## H4Hg2N2BrCl [Pmm2]
MACE-MPA-0+D3(BJ) (machine-learned potential) results
B0: 31 GPa